RbSb (space group P2_12_12_1)
functional: Boltzmann equation in r²SCAN
share of the lattice thermal conductivity that is tunnelling between modes at 300 K by the Boltzmann equation in r2SCAN: 27.31 %
ratio of the best direction's lattice thermal conductivity to the worst's at 300 K by the Boltzmann equation in r2SCAN: 1.99
lattice thermal conductivity in its worst direction at 300 K by the Boltzmann equation in r2SCAN: 0.23 W/(m K)
mean width of the phonons, as a share of their frequency, at 300 K by the Boltzmann equation in r2SCAN: 4.54 %
mean lattice thermal conductivity at 300 K by the Boltzmann equation in r2SCAN: 0.32 W/(m K)

SrCa2O3 (space group P-3m1)
functional: Boltzmann equation in r²SCAN
share of the lattice thermal conductivity that is tunnelling between modes at 300 K by the Boltzmann equation in r2SCAN: 2.77 %
ratio of the best direction's lattice thermal conductivity to the worst's at 300 K by the Boltzmann equation in r2SCAN: 1.15
lattice thermal conductivity in r2SCAN at 300 K in the worst direction: 8.28 W/(m K)
mean width of the phonons, as a share of their frequency, at 300 K by the Boltzmann equation in r2SCAN: 2.12 %
mean lattice thermal conductivity at 300 K by the Boltzmann equation in r2SCAN: 9.10 W/(m K)

Er2GaSe (space group Cmcm)
functional: Boltzmann equation in r²SCAN+rVV10
share of the lattice thermal conductivity that is tunnelling between modes at 300 K by the Boltzmann equation in r2SCAN: 2.00 %
mean width of the phonons, as a share of their frequency, at 300 K by the Boltzmann equation in r2SCAN: 0.90 %

ordered Mg0.5Hg0.5Te (space group R3m)
functional: Boltzmann equation in r²SCAN+rVV10
share of the lattice thermal conductivity that is tunnelling between modes at 300 K by the Boltzmann equation in r2SCAN: 5.48 %
ratio of the best direction's lattice thermal conductivity to the worst's at 300 K by the Boltzmann equation in r2SCAN: 1.57
lattice thermal conductivity in its worst direction at 300 K by the Boltzmann equation in r2SCAN: 1.13 W/(m K)
mean width of the phonons, as a share of their frequency, at 300 K by the Boltzmann equation in r2SCAN: 5.80 %
mean lattice thermal conductivity in r2SCAN with dispersion forces at 300 K: 1.6 W/(m K)